DFT results

Crystal; Space group; Case; Method; Remark; Result
ErCoC2 (011); Amm2; terminated by Er over C and, on the other side, terminated by Co over C; DFT (r2SCAN); -; "average surface energy 2.50 J m⁻²; average tensile surface stress (τ11 + τ22)/2 1.3 N/m"
CaY3In2 (001); Pmma; terminated by 2 Ca over YIn; DFT (r2SCAN); -; vacuum work function 2.86 eV
ordered Ga0.75Al0.25P; I-42m; interstitial P; r2SCAN with HSE06 band edges; -; "unpaired electron count at charge +1 0.00; unpaired electron count at charge 0 1; unpaired electron count at charge -1 0.00"
orthorhombic TiNiSi (100); -; terminated by a half layer of Ti over Ti and, on the other side, terminated by a half layer of Ti over Ni; DFT (r2SCAN); -; "average surface energy 2.80 J m⁻²; average tensile surface stress (τ11 + τ22)/2 0.2 N/m"
titanite-type CaAlSiO4F; -; Si vacancy defect; r2SCAN with HSE06 band edges; further charges may be stable; "unpaired electron count at charge +3 1; unpaired electron count at charge +2 0.00; unpaired electron count at charge +1 1; unpaired electron count at charge 0 2; unpaired electron count at charge -2 0.00; unpaired electron count at charge -3 1"
Ra2SrSe3; P-3m1; Br substitutional on Se, Wyckoff site 1b, x = 0, y = 0, z = 0.5; r2SCAN+rVV10 with HSE06 band edges; -; "(+/0) donor level above the valence band 2.92 eV; (+/0) donor level below the conduction band 0.04 eV"
TlAlSiO4; Pnma; F substitutional on O, 4c site (0.01, 0.25, 0.56), most favorable growth conditions for this defect; r2SCAN with HSE06 band edges; further charges may be stable; "defect formation energy of the +1 charge state for EF at the valence band edge -2.15 eV; defect formation energy of the -1 charge state for EF at the valence band edge 7.36 eV"
beta-Ga2O3; -; complex of H in an interstitial position and an O vacancy defect; hybrid DFT (HSE06); -; "metastable (3+/2+) triple donor level above the valence band 3.03 eV; metastable (3+/2+) triple donor level below the conduction band 1.16 eV"
Ti3P (001); P42/n; terminated by Ti (out of TiP) over P (out of TiP) and Ti; DFT (r2SCAN); -; Δz of surface Ti (positive away from the slab center) -0.26 Å
YPS (100); Pnma; terminated by P over YS; DFT (r2SCAN); -; Δz of surface P (positive away from the slab center) -0.06 Å
Mo2RuB2; Pnnm; single scandium impurity atom; DFT (r2SCAN); it replaces Mo; "enthalpy of solution at saturation 0.75 eV; volume change 2.8 Å³ per solute atom"
LiNb0.125Ta0.875O3; R3c; randomly substituted solid solution; DFT (r2SCAN); -; mean atomic volume 10.5 A^3/atom